Calculated properties

A Pd_{Mg} center in cubic MgO₂ (1 in 16) was studied in r2SCAN, where its total magnetization of the cell equals 2 μ_B and its highest spin magnetic moment among all atomic sites equals 1.300 μ_B.